First-principles data

Formula  Symmetry  Theory  Result
C<sub>22</sub>H<sub>42</sub>Cl<sub>4</sub>N<sub>4</sub>Pd  C2/m  r2SCAN+rVV10 shifted to the HSE06 gap  index of refraction along b at a wavelength of 589 nm 1.66; n at 589 nm along the indicatrix axis 3° from the crystallographic c axis 1.66; index of refraction at 589 nm approximately perpendicular to the bc-plane 1.74
PbN2S2  P212121, orthorhombic  r2SCAN+rVV10 shifted to the HSE06 gap  refractive index along the a axis at 589 nm 2.95; index of refraction along b at a wavelength of 589 nm 2.84; RI at 589 nm (along c) 3.48
NpNa<sub>2</sub>GeTe<sub>4</sub>  P2/m  r2SCAN+rVV10 shifted to the HSE06 gap  n (λ = 589 nm, E nearly ⊥ ab) 3.14; index of refraction at 4° to the a-axis for a wavelength of 589 nm 3.71; index of refraction along b at a wavelength of 589 nm 3.92
Ca<sub>2</sub>GeS<sub>4</sub>  Ama2  r2SCAN shifted to the HSE06 gap  refractive index along the a axis at 589 nm 2.31; index of refraction along b at a wavelength of 589 nm 2.30; RI at 589 nm (along c) 2.36
Na2MnZr2Se6  C2/m  r2SCAN+rVV10 shifted to the HSE06 gap  index of refraction at 589 nm for light polarized perpendicular to the ab-plane 2.75; index of refraction at 16° to the a-axis for a wavelength of 589 nm 3.78; refractive index at 589 nm for light polarized at 16° to b 4.03
CrMgP<sub>4</sub>O<sub>12</sub>  C2/c  r2SCAN+U shifted to the HSE06 gap  index of refraction at 42° to the a-axis for a wavelength of 589 nm 1.58; index of refraction along b at a wavelength of 589 nm 1.59; n at 589 nm along the indicatrix axis 12° from the crystallographic c axis 1.61
ScAgCaSe<sub>3</sub>  P2<sub>1</sub>/m  r2SCAN shifted to the HSE06 gap  n at 589 nm along the indicatrix axis 11° from the crystallographic c axis 3.07; index of refraction along b at a wavelength of 589 nm 3.11; index of refraction at 26° to the a-axis for a wavelength of 589 nm 3.24
VCa<sub>2</sub>O<sub>4</sub>  Pbam  r2SCAN+U shifted to the HSE06 gap  refractive index along the a axis at 589 nm 2.03; index of refraction along b at a wavelength of 589 nm 2.14; RI at 589 nm (along c) 2.11
TlLuS2  R-3m  r2SCAN shifted to the HSE06 gap  refractive index at 589 nm (E ⊥ c) 2.74; RI at 589 nm (along c) 2.86
C<sub>14</sub>H<sub>11</sub>NO<sub>3</sub>S  P-1  r2SCAN+rVV10 shifted to the HSE06 gap  n at 589 nm along the indicatrix axis 28° from the crystallographic c axis 1.75; refractive index at 589 nm for light polarized at 22° to b 1.85; index of refraction at 28° to the a-axis for a wavelength of 589 nm 2.04
NpPaMg<sub>2</sub>O<sub>8</sub>  Cmmm  r2SCAN shifted to the HSE06 gap  refractive index along the a axis at 589 nm 2.25; index of refraction along b at a wavelength of 589 nm 2.02; RI at 589 nm (along c) 2.34
Rb2Li2CeSe4  C2/m  r2SCAN+rVV10 shifted to the HSE06 gap  n (λ = 589 nm, E nearly ⊥ ab) 2.38; index of refraction at 9° to the a-axis for a wavelength of 589 nm 2.70; index of refraction along b at a wavelength of 589 nm 2.77
PuBiY<sub>2</sub>O<sub>8</sub>  Cmmm  r2SCAN shifted to the HSE06 gap  refractive index along the a axis at 589 nm 3.00; index of refraction along b at a wavelength of 589 nm 2.35; RI at 589 nm (along c) 2.15
CsF2  I4/mmm  r2SCAN shifted to the HSE06 gap  refractive index at 589 nm (E ⊥ c) 1.43; RI at 589 nm (along c) 1.84
C5H3N3  P212121  r2SCAN+rVV10 shifted to the HSE06 gap  refractive index along the a axis at 589 nm 1.60; index of refraction along b at a wavelength of 589 nm 2.05; RI at 589 nm (along c) 1.75
C<sub>20</sub>H<sub>22</sub>O<sub>4</sub>  C2  r2SCAN+rVV10 shifted to the HSE06 gap  index of refraction at 23° to the a-axis for a wavelength of 589 nm 1.56; n at 589 nm along the indicatrix axis 26° from the crystallographic c axis 1.94; index of refraction along b at a wavelength of 589 nm 1.95
SnKCs<sub>2</sub>Br<sub>6</sub>  I4/m  r2SCAN+rVV10 shifted to the HSE06 gap  refractive index at 589 nm (E ⊥ c) 1.91; RI at 589 nm (along c) 1.87
CsCuBe2F8  R-3  r2SCAN shifted to the HSE06 gap  refractive index at 589 nm (E ⊥ c) 1.58; RI at 589 nm (along c) 1.63
tavorite-type LiAlPO<sub>4</sub>F  -  r2SCAN shifted to the HSE06 gap  refractive index at 589 nm for light polarized at 50° to b 1.57; n at 589 nm along the indicatrix axis 8° from the crystallographic c axis 1.57; index of refraction at 35° to the a-axis for a wavelength of 589 nm 1.58
Ca<sub>2</sub>TlNaBr<sub>6</sub>  R3  r2SCAN+rVV10 shifted to the HSE06 gap  refractive index at 589 nm (E ⊥ c) 1.88; RI at 589 nm (along c) 1.85
C<sub>18</sub>H<sub>18</sub>N<sub>8</sub>Pd  P-1  r2SCAN+rVV10 shifted to the HSE06 gap  refractive index at 589 nm for light polarized at 33° to b 1.58; n at 589 nm along the indicatrix axis 26° from the crystallographic c axis 2.05; index of refraction at 53° to the a-axis for a wavelength of 589 nm 2.25
C<sub>6</sub>H<sub>6</sub>N<sub>2</sub>O<sub>2</sub>  P2<sub>1</sub>/c  r2SCAN+rVV10 shifted to the HSE06 gap  RI at 589 nm (along c) 1.84; index of refraction along b at a wavelength of 589 nm 2.22; refractive index along a* (λ = 589 nm) 2.85
SnCs<sub>3</sub>PSe<sub>7</sub>  P-1  r2SCAN+rVV10 shifted to the HSE06 gap  index of refraction at 4° to the a-axis for a wavelength of 589 nm 2.32; n at 589 nm along the indicatrix axis 43° from the crystallographic c axis 2.38; n at 589 nm along the indicatrix axis 47° from the crystallographic c axis 2.61
Zr<sub>8</sub>Sc<sub>2</sub>O<sub>19</sub>  P-4m2  r2SCAN shifted to the HSE06 gap  refractive index at 589 nm (E ⊥ c) 2.22; RI at 589 nm (along c) 2.15